First-principles data

MACE-MPA-0 (machine-learned potential) predicts that the (010) surface of Nb3WSi8 (Immm) (12.2 Å film) has a γ_surf of 2.01 J/m^2. PW91 gives Ni incorporated on the Ag sublattice (NiAg) in AgIn3 (P6_3/mmc) (1 in 6) an electronic density of states near the Fermi level (within about 0.4 eV) of 0.425 states/eV per atom. PBEsol predicts that the (100) surface of cubic GeTe (Fm-3m) (17.9 Å film) has an average nearest-neighbor distance of 2.790 Å, a z_max − z_min of the slab's atomic positions of 14.85 Å and a shortest interatomic distance d_min of 2.750 Å. PBEsol predicts that a (100)-oriented ZrTiGe2Si2 surface (C2) (6.5 Å film) has a work function Φ of 4.15 eV. PBE predicts that a sheet of PtS2 (P-3m1) (1 layer) has an IP of 6.35 eV. PBEsol predicts that a neutral native Al interstitial (Al(i)) in Al5PAs3Sb (P1) (30-atom cell, from the pure elements) has a formation energy E_f of 2.61 eV. vdW-DF-cx gives Hf2Zr3S10 (C2/m) (remark: doubtful: differences from other cells or methods may come from unequal k-meshes, smearings or other settings) a hole effective mass (harmonic mean over directions) of 0.773 m_0. SevenNet-l3i5 (machine-learned potential) predicts that a neutral N monovacancy (VN) (next to 2 Si) in ZrSi5N8 (I-4) (28-atom cell, from the pure elements) has a formation energy E_f of 3.34 eV.